Simulation summary

compound & case & functional & remark & result \\
\hline
the gas-phase ion-pair formation e⁻ + SiH2Ph → SiHPh⁺ + H⁻ + e⁻ & - & CCSD(T)//ωB97X-D3(BJ) & not checked against measurements & thermochemical threshold at 0 K 9.99 eV \\
RuCp2 adsorbed on Ru(0001) precovered with 3.8 NH per nm² & A = 1.59 nm² & RPBE//rev-vdW-DF2 & the same calculation in rev-vdW-DF2 missed its lab check on clean surfaces; it binds differently on the clean surface & weakening of adsorption relative to the clean surface (positive if weaker) -0.37 eV \\
gas-phase dissociative electron attachment e⁻ + SiH2(py) → SiH(py)⁻ + H & py: pyridine & ωB97M-V//ωB97X-D3(BJ) & not checked against measurements; spin-contaminated & thermochemical threshold at 0 K 2.32 eV \\
amorphous mixed oxide of indium, gallium and zinc in the atomic proportions 2:1:3 & O atom (of those within 4 Å) whose 1s level changes most at an O vacancy (charge +2) & r²SCAN ΔSCF & not checked against measurements; a learned potential made the glass; without the cell's charged background, about 0.2 eV higher per unit of positive charge; some sites include a lasting rearrangement of the glass & mean O 1s core-level binding-energy shift over 8 sites (relative to the O mean in the defect-free film) 0.32 eV; O 1s BE shift vs. the defect-free film's O mean (lowest of 8 sites) -0.26 eV; O 1s BE shift vs. the defect-free film's O mean (highest of 8 sites) 1.17 eV \\
amorphous HfO$_2$ surface with an OH density of 6.7 nm⁻² & reaction Hf(NEtMe)4 → HfC12H32N4(H)* (in which the surface's O-H bond parts, with what it took from the surface in brackets; Hf(NEtMe)4 = tetrakis(ethylmethylamido)hafnium) at a full inhibitor layer of butanethiol (bound by BuSH + OH* → C4H9S* + H2O; 3.3 per nm²), A = 1.19 nm², P = 10 Pa & transition-state theory on r²SCAN+rVV10 & not checked against measurements; from a constrained structure, not a true saddle; one patch of a glass that a learned potential made; the product can fall back, so it assumes a further step that takes 1 s; the top may be a constrained point on the way into the layer; with estimated vibrations & log10 of net reaction events per site per second at 150 °C, disregarding competing reactions -3.9; log10 of net reaction events per site per second at 250 °C, disregarding competing reactions -6.1; log10 of net reaction events per site per second at 350 °C, disregarding competing reactions -8.4 \\
SnF$_2$Cl⁺ formation from gas-phase SnF$_2$Cl$_2$ (e⁻ + SnF$_2$Cl$_2$ → SnF$_2$Cl⁺ + Cl + 2e⁻) & - & r²SCAN-D4//ωB97X-D3(BJ) & not checked against measurements & thermochemical threshold at 0 K 13.10 eV \\
amorphous mixed oxide of indium, gallium and zinc in the atomic proportions 2:1:1 & Ga atom (bonded to 4 O at 1.82 to 1.87 Å), sample 2, generated by quenching, no defect introduced & LAK on r²SCAN geometries & such values missed their lab check; a learned potential made the glass & NQCC C_Q for Ga-71 -11.7 MHz \\
aqueous cleavage of the Sb-O bond of Sb(OH)2-OSb(OH)2 (a cluster model of the native oxide of a III-V compound of Sb) by OH⁻ & 3 added explicit waters, c(etchant) = 1 mol/L, along the associative path & PBE0-D3(BJ)/SMD//B3LYP-D4 & this method missed its lab check & free energy of the pre-reaction complex with respect to the isolated reactants at 25 °C 0.0 kJ mol⁻¹; Gibbs free energy of the first transition state (Sb-O bond formation and H transfer) relative to the separated reactants at 25 °C 21.5 kJ mol⁻¹; free energy ΔG of the reaction intermediate referenced to infinitely separated reactants (adduct, 25 °C) 8.4 kJ mol⁻¹; Gibbs energy of the second transition state relative to the separated reactants (Sb-O forms and Sb-O breaks, 25 °C) 22.2 kJ/mol; Gibbs free energy of the product complex relative to the separated reactants at 25 °C 12.7 kJ mol⁻¹ \\
α-cristobalite SiO$_2$(101) surface with 4.9 single silanol groups per nm² & Zr atom (in C7H12NZr; bonded to H, N and 5 C, and to O of the surface) of the adsorbed product of the step O-Zr(C5H5)(NMe2)2* → O-ZrH(C5H5)(NMe2)* + MeN=CH2 (earlier: ZrCp(NMe2)3 binds at O-H and loses NMe2 as HNMe2), coverage = 0.61/nm2 & r²SCAN on r²SCAN+rVV10 geometries & the product may have lower forms & ground-state QTAIM charge of Zr 2.26 e; Bader charge of Zr with the core hole (hole charge included) 2.14 e; screening electrons gained by the adsorbate with the core hole (Bader count, which overstates charge transfer) 0.24 \\
amorphous Al2O3 with 7.2 F per nm² & surface Al atom (bonded to F and 3 O, and to 2 F of the adsorbate; 3.4 Å below the adsorbate-free surface's top heavy atom) beside intact adsorbed WF6, coverage 0.90 per nm² & r²SCAN ΔSCF on r²SCAN+rVV10 geometries & its lab check passed, but had no case like this; one small patch, and a learned potential made the glass; the surface is metastable, as it has a lower form; its calibration, in a metal, may not carry over; a bond of the surface opens & Al 2p3/2 BE (vs. E$_{vac}$ of the adsorbate-free surface, one-point calibration to experiment) 81.54 eV \\
low-density amorphous InGaZnO$_4$ (mass density 5.53 g/cm³) containing an H_i defect & - & HISS & a learned potential made the glass; the activation energy is too high, to judge by measurements & σ$_{Em}$,LR over samples, from the deepest site, q = +1 0.17 eV \\
gaseous Co(CO)4 & 10 Pa in 100 Pa N$_2$ & unimolecular rate theory on CCSD(T)//PBE0-D3(BJ) & the same calculation in ωB97M-V missed its lab check on main-group rates & log10 of an upper bound on the total one-step unimolecular decomposition rate in s⁻¹ at 100 °C 6.0; log10 of an upper bound on the total one-step unimolecular decomposition rate in s⁻¹ at 200 °C 4.8; log10 of an upper bound on the total one-step unimolecular decomposition rate in s⁻¹ at 300 °C 3.4; log10 of an upper bound on the total one-step unimolecular decomposition rate in s⁻¹ at 400 °C 4.5 \\